DFT results

Within OFR2, Cr3Si-type V3Pt is found to have a density of states within about 0.4 eV of the Fermi level of 1.208 states/eV per atom. Within vdW-DF-cx, a neutral C vacancy (site 2 of 2) in Ge2Si3C3 [Amm2] (32-atom cell) is found to have a density of states within about 0.4 eV of the Fermi level of 0.147 states/eV per atom. A Hf substitutional on Y in YSc2Al [#123] (1 in 8) was studied in HISS, where its density of states within about 0.4 eV of the Fermi level equals 0.972 states/eV per atom. Ca2SnBiO6 [#146] was studied in PBEsol, where its density of states within about 0.4 eV of the Fermi level equals 0.221 states/eV per atom. Within HSE06, a Ge substitutional on Cu (site 3 of 3) in eta2-AlCu [#12] (1 in 15) is found to have a density of states within about 0.4 eV of the Fermi level of 0.212 states/eV per atom. HfTiMoNi [P4mm] was studied in r2SCAN, where its density of states within about 0.4 eV of the Fermi level equals 0.825 states/eV per atom. The neutral O interstitial in Nb2Rh3Ni3 [#47] (32-atom cell) was studied in PBEsol, where its density of states within about 0.4 eV of the Fermi level equals 0.639 states/eV per atom. A neutral N-site vacancy in molybdenum mononitride [#194] (32-atom cell) was studied in PBEsol, where its density of states within about 0.4 eV of the Fermi level equals 0.419 states/eV per atom. Mg2Pd3Pb [#12] was studied in r2SCAN, where its density of states within about 0.4 eV of the Fermi level equals 0.353 states/eV per atom, its shear modulus (Hill average) equals 30.19 GPa, its Young's modulus (Hill average) equals 82.75 GPa, its Poisson's ratio (Hill average) equals 0.370, its longitudinal speed of sound in a polycrystal equals 3.965 km/s and its transverse speed of sound in a polycrystal equals 1.799 km/s. Within HSE06, a Mg substitutional on Hf in delta-hafnium mononitride (1 in 27) is found to have a density of states within about 0.4 eV of the Fermi level of 0.222 states/eV per atom. Within r2SCAN+SOC, an I substitutional on Se (site 6 of 8) in HfZrTa2Se8 [#8] (1 in 16) is found to have a density of states within about 0.4 eV of the Fermi level of 0.362 states/eV per atom. A neutral Co-site vacancy in LaCoAs2 [#139] (32-atom cell) was studied in PBEsol (remark: doubtful: it relaxed to a cell whose proportions differ from the given one's by over 8%), where its density of states within about 0.4 eV of the Fermi level equals 0.682 states/eV per atom, its spin polarisation near the Fermi level equals 6.02 %, its net spin moment of the cell equals 3.423 μB and its largest spin moment on one atom equals 0.733 μB. Within r2SCAN, a Mg substitutional on Bi (4-fold site) in LaPdBi2 [#12] (1 in 16) is found to have a density of states within about 0.4 eV of the Fermi level of 0.515 states/eV per atom. Within r2SCAN, Sb substituting for Si in Co7Si [Fm-3m] (1 in 4) is found to have a density of states within about 0.4 eV of the Fermi level of 0.746 states/eV per atom, a spin polarisation near the Fermi level of -51.39 % and a largest spin moment on one atom of 1.908 μB. Within PBEsol, Ca2Cu3AlGe4 [#115] is found to have a density of states within about 0.4 eV of the Fermi level of 0.285 states/eV per atom, a shear modulus (Hill average) of 46.72 GPa, a Young's modulus (Hill average) of 118.5 GPa, an elastic constant C11 of 133.7 GPa, an elastic constant C12 of 53.49 GPa and an elastic constant C13 of 56.92 GPa. A neutral Ti-on-Zr antisite in CrTi2ZrN4 [P4/mmm] (32-atom cell) was studied in r2SCAN, where its density of states within about 0.4 eV of the Fermi level equals 0.406 states/eV per atom, its spin polarisation near the Fermi level equals 3.15 % and its largest spin moment on one atom equals 2.697 μB. Li substituting for Mg in Mg4Co [I4/m] (1 in 20) was studied in PBEsol, where its density of states within about 0.4 eV of the Fermi level equals 0.629 states/eV per atom. Within r2SCAN, a neutral Ba-site vacancy (14-fold site) in Ba3Al5 [#194] (32-atom cell) is found to have a density of states within about 0.4 eV of the Fermi level of 0.472 states/eV per atom. Within HSE06, Pt3PdTe8 [#12] (remark: doubtful: the cells may differ in a second way, such as a distortion that only some of them made, so their differences needn't come from the stated change) is found to have a density of states within about 0.4 eV of the Fermi level of 0.270 states/eV per atom. Within r2SCAN, a Cl substitutional on Se (next to 2 Mn and 3 Ni) in a sheet of MnCoNiSe3 (1 in 18) (remark: doubtful) is found to have a density of states within about 0.4 eV of the Fermi level of 0.557 states/eV per atom, a spin polarisation near the Fermi level of 31.96 %, a net spin moment of the cell of 27.55 μB and a largest spin moment on one atom of 3.940 μB. A Si substitutional on Ge (site 1 of 3) in Rh5Ge7 [#107] (1 in 21) was studied in PBEsol, where its density of states within about 0.4 eV of the Fermi level equals 0.412 states/eV per atom. Within r2SCAN+rVV10, Cu2MnGaSe4 [#121] is found to have a density of states within about 0.4 eV of the Fermi level of 0.398 states/eV per atom, a spin polarisation near the Fermi level of 55.97 % and a largest spin moment on one atom of 4.254 μB. Within OFR2, a Hg substitutional on Al in Ni5Al [#189] (1 in 6) is found to have a density of states within about 0.4 eV of the Fermi level of 1.345 states/eV per atom, a spin polarisation near the Fermi level of -31.90 %, a net spin moment of the cell of 7.895 μB and a largest spin moment on one atom of 0.319 μB. Within r2SCAN, a neutral Rh-site vacancy in Fe4Rh4Ni5 [#2] (26-atom cell) is found to have a density of states within about 0.4 eV of the Fermi level of 0.707 states/eV per atom, a spin polarisation near the Fermi level of -42.81 %, a net spin moment of the cell of 38.32 μB and a largest spin moment on one atom of 3.288 μB. A neutral Ni-on-Pt antisite in Fe3PtNi4 [Pmmm] (32-atom cell) was studied in PBEsol, where its density of states within about 0.4 eV of the Fermi level equals 0.941 states/eV per atom, its spin polarisation near the Fermi level equals -49.71 %, its net spin moment of the cell equals 44.67 μB and its largest spin moment on one atom equals 2.909 μB. Within r2SCAN+SOC, a La substitutional on Y in Y2CuAs2 [#194] (1 in 12) is found to have a density of states within about 0.4 eV of the Fermi level of 0.307 states/eV per atom. δ-Pd2Al3 [P-3m1] was studied in HSEsol, where its density of states within about 0.4 eV of the Fermi level equals 0.193 states/eV per atom. Neutral antisite Ti on the Sc sublattice in ScTi2Al4 [#139] (28-atom cell) was studied in LDA, where its density of states within about 0.4 eV of the Fermi level equals 0.912 states/eV per atom. Pt substituting for Ni in NiIn2Te4 [I-4] (1 in 5) was studied in r2SCAN, where its density of states within about 0.4 eV of the Fermi level equals 0.715 states/eV per atom. Within r2SCAN, a Pb substitutional on Cr (next to 2 Br and 4 Te) in a sheet of Cr2Te2BrI (1 in 12) is found to have a density of states within about 0.4 eV of the Fermi level of 0.228 states/eV per atom, a spin polarisation near the Fermi level of 45.73 %, a net spin moment of the cell of 32.77 μB and a largest spin moment on one atom of 3.243 μB. A Cd substitutional on Mg (next to 12 Mg) in Mg7Au [#225] (1 in 56) was studied in MN12-SX (remark: doubtful), where its density of states within about 0.4 eV of the Fermi level equals 0.374 states/eV per atom. Within r2SCAN+SOC, a neutral Al-on-Ag antisite in Ag3Al4 [R3] (28-atom cell) is found to have a density of states within about 0.4 eV of the Fermi level of 0.323 states/eV per atom.